Calculated properties

We ran r2SCAN meta-GGA on C3La2MoW [#8] and found that its cell volume per atom is 17 Å3/atom.